Compound  Symmetry  System  Functional  Remark  Result
amorphous InGaZnO4 of low density (5.24 g/cm³)  -  In atom (neighbours O at 2.11, 2.12, 2.14, 2.19, 2.24 and 2.36 Å; nearest metal Ga at 3.00 Å; 5.23 Å from the defect) at an O vacancy (charge +1; the missing O was bonded to 1 In and 2 Zn; nearest metals Zn at 1.7 Å, In at 2.2 Å, Zn at 2.3 Å, Zn at 3.7 Å and In at 4.0 Å)  LAK on r2SCAN geometries  not checked against measurements; a learned potential made the glass; the isotropic part lacks core polarization; this form is never the stable one in HSE06  isotropic ¹¹⁵In hyperfine coupling 96.0 MHz; principal ¹¹⁵In hyperfine value (smallest in size) 91.0 MHz; principal ¹¹⁵In hyperfine value (middle in size) 92.0 MHz; principal ¹¹⁵In hyperfine value (largest in size) 105 MHz
Ir  Fm-3m  free-standing 3.08 nm thick (100) film, 16 atomic layers, 300 K, current along [001]  PBEsol on rescaled r2SCAN geometries  not checked against measurements  ballistic conductance per width 68.3 G₀/nm; ballistic conductance per cross-sectional area 1.73 ×10¹⁵ S/m²; ratio to the bulk's ballistic conductance per area 0.839; ratio to the bulk's conductivity (at the same constant relaxation time) 0.700
AlMe3 adsorbed on β-Si3N4(0001) with 6.0 Si-H and 6.0 NH per nm²  -  coverage 0.67 per nm², intact  r2SCAN+rVV10  not checked against measurements; counts from the monomer, though the vapour can be largely dimers  adsorption energy (negative if bound) -0.99 eV
hydroxylated monoclinic HfO₂(-111) surface (2.3 terminal OH/nm², 2.3 bridging OH/nm²)  -  C atom (in C5MoO5; bonded to O and Mo; C-O 1.15 Å, C-Mo 1.97 Å) of the adsorbed product of the step Mo(CO)6 → Mo(CO)5* + CO, coverage 0.76 per nm²  PBEsol ΔSCF on r2SCAN+rVV10 geometries  not checked against measurements; the product may have lower forms  core-level C 1s binding-energy shift (relative to C bonded to O and Mo in gaseous hexacarbonylmolybdenum) -1.89 eV
TiSi2  Fddd  -  r2SCAN  -  mean Bader charge of Ti 1.23 e; mean Bader charge of Si -0.62 e
YNiGe₂  Cmcm, #63  r2SCAN structure, axes a < c < b  PBEsol  -  ballistic conductance per area (across the (111) plane) 0.540 ×10¹⁵ S/m²
wurtzite GaN  -  Pt_{Ga}, net spin 2 μB at charge +1 and 3 μB at charge 0  HISS  such values missed their lab check  vertical emission energy if radiative (electron capture at charge +1) 2.23 eV; vertical photoionization energy (electron release from charge 0) 3.47 eV; vertical emission energy if radiative (hole capture at charge 0) 0.59 eV; vertical photoionization energy (hole release from charge +1) 1.82 eV
the aqueous cleavage of the Si-C bond of Si(CH3)3-CH3 (a cluster model of a low-k organosilicate) by HF2⁻  -  3 further explicit waters, etchant at 1 mol/L, direct path with no adduct  PBE0-D3(BJ)/SMD//B3LYP-D4  this method missed its lab check; the change with temperature is unreliable; B3LYP-D4 and ωB97M-V disagree, so the saddle may be misplaced  log10 of the Eyring rate per bond in s⁻¹ (80 °C, 1 mol/L of etchant) -15.7
the gas-phase reaction Zn(allyl)2 → Zn(allyl) + allyl  -  -  r2SCAN-D4//PBE0-D3(BJ)  not checked against measurements  bond dissociation enthalpy at 298 K 200.4 kJ/mol
the second transition state in the aqueous cleavage of the Si-N bond of Si(NH2)3-N(SiH3)2 (a cluster model of silicon nitride) by HO2⁻ (keeping its O-O bond)  -  3 further explicit waters, etchant at 1 mol/L, associative path; at this point: Si-N breaks and H transfer  B3LYP-D4/C-PCM  -  Si-N distance (bond to the leaving group) 2.449 Å; magnitude of the imaginary frequency 165 cm-1
surface reaction N(CH₃)₃* + O* ⟶ CH₃N(CH₂)CH₃* + OH* on the Mo(110) slab  -  -  harmonic transition-state theory on RPBE//rev-vdW-DF2  -  log10 of the forward rate constant in s⁻¹ (200 °C, per site at unit coverages) -3.4; log10 of the forward rate constant in s⁻¹ (300 °C, per site at unit coverages) -0.7; log10 of the forward rate constant in s⁻¹ (400 °C, per site at unit coverages) 1.2; log10 of the backward rate constant in s⁻¹ (300 °C, per site at unit coverages) 4.5
quartz (SiO₂)  P3₂21, #154  Auᵢ, charge 0, spin 1/2, about C1 symmetry, nucleus: O with 2 Si at 1.62 to 1.70 Å, 2.58 Å from the atom with the most spin  HSE06  this charge is never the stable one  net p spin on the atom (in its PAW sphere) 0.119 electrons
clean copper (111) surface  -  reaction HfCl4 → HfCl3* + Cl* at a full inhibitor layer of 2,2,6,6-tetramethyl-3,5-heptanedione (enol) (bound by Hthd → C11H19O2* + ½ H2; 1.3 per nm²), 1.48 nm² cell  r2SCAN+rVV10  an unconfirmed saddle; includes a rearrangement of the surface; the inhibitors move aside, over an unknown barrier  reacting Hf-Cl distance at the transition state 3.12 Å; reacting Cl-Cu distance at the transition state 2.31 Å
Bi_Ga in free-standing monolayer GaS  -  -  HSE06  -  most stable charge with Fermi level in mid gap 0.00 e; highest stable charge 2 e; lowest stable charge -1 e
adsorbate-free W(110)  -  surface W atom (bonded to 10 W, and to Ru of the adsorbate; 0.1 Å above the adsorbate-free surface's top heavy atom) beside intact adsorbed RuCp2, coverage 0.88 per nm²  RPBE ΔSCF on r2SCAN+rVV10 geometries  its lab check passed, but had no case like this; partly dissociated, with a bond stretched by over 18%  core-level W 4f7/2 binding energy (from the Fermi level, calibrated to one measured line) 31.29 eV; core-level W 4f7/2 binding-energy shift (relative to the substrate's own line) -0.10 eV
gas-phase dissociative ionization e⁻ + Si(OH)3(OEt) → Si(OH)2(OEt)⁺ + OH + 2 e⁻  -  -  B2GP-PLYP-D3(BJ)//ωB97X-D3(BJ)  not checked against measurements  thermochemical threshold energy at 0 K 12.13 eV
CoCl₂ bulk phase  R-3m  etch reaction CoCl2(s) + PEt3(g) → CoCl2(PEt3)(g)  ωB97M-V//r2SCAN+rVV10  only r2SCAN+rVV10 has a lab check's verdict; another spin state is close in energy  overall reaction energy per atom removed 0.94 eV
gas-phase dissociative ionization e⁻ + GeH2Me → GeHMe⁺ + H + 2 e⁻  -  -  r2SCAN-D4//ωB97X-D3(BJ)  not checked against measurements  thermochemical threshold energy at 0 K 10.79 eV
amorphous Al₂O₃ with 7.2 OH groups/nm²  -  O atom (in CH2O; bonded to C, and to Al of the surface) of reacted HCHO (turned into CH3O2 (with OH from the slab, on Al)), coverage 0.90 per nm²  r2SCAN+rVV10  one small patch, and a learned potential made the glass; the surface is metastable, as it has a lower form; other products may be lower  bond length O-C 1.37 Å; bond length O-Al (to the surface) 1.74 Å; height above the adsorbate-free surface's top heavy atom -0.2 Å
Si₂N₂O glass  -  one Ne atom, at one cell's lowest site, centred 2.45 Å from the nearest atom of the undisturbed glass, closest contact Ne to O 2.51 Å, at rest  r2SCAN+rVV10  a learned potential made the glass  Bader charge of Ne -0.03 e; largest displacement of an atom of the glass 0.07 Å; strain energy of the glass 0.03 eV
gas-phase reaction CH2CHCHCHCCH → CH2CCHCHCCH + H  -  -  a collision-limit estimate on r2SCAN-D4//PBE0-D3(BJ) with Lindemann falloff  not checked against measurements  log10 of an upper bound on the rate constant in s⁻¹ (300 °C, in 100 Pa of N2) -16.7
HF-facilitated splitting of the Si–N linkage of Si(OH)₃-NHSiH₃ (a molecular model of silicon nitride) by water in aqueous media  -  3 further explicit waters, etchant at 1 mol/L, associative path  ωB97M-V/SMD//B3LYP-D4  this method missed its lab check  Gibbs energy of the reactant complex relative to the separated reactants (25 °C) 26.5 kJ/mol; Gibbs energy of the first transition state relative to the separated reactants (Si-O forms, 25 °C) 49.4 kJ/mol; Gibbs energy of the intermediate relative to the separated reactants (adduct, 25 °C) 30.6 kJ/mol; Gibbs energy of the product complex relative to the separated reactants (25 °C) -24.3 kJ/mol
surface-hydroxylated m-ZrO₂(-111) (4.5 OH_br/nm²)  -  C atom (in C3H7Cl2Si; bonded to 2 H and 2 C) of reacted Si(nPr)Cl3 (split into C3H7Cl2Si (on O and Zr) and Cl (on Zr)), coverage 0.75 per nm²  HSE06 ΔSCF on r2SCAN+rVV10 geometries  not checked against measurements; other products may be lower  core-level C 1s binding-energy shift (relative to C bonded to 2 H and 2 C in gaseous Si(nPr)Cl3) -1.85 eV
reaction Co(tmeda)Cl2* + Si* → Co(tmeda)Cl* + SiCl* on Co/Si-terminated CoSi(100) precovered with 14.1 Si per nm²  -  1.56 nm² cell, tmeda: tetramethylethylenediamine  r2SCAN+rVV10//rev-vdW-DF2  the same calculation in rev-vdW-DF2 missed its lab check on clean surfaces' barriers; the surface itself rearranges; an adsorbed state may be short-lived; the energy of spin polarization is rev-vdW-DF2's; the slab's lower magnetic state isn't used  activation barrier from the separately adsorbed reactants 0.74 eV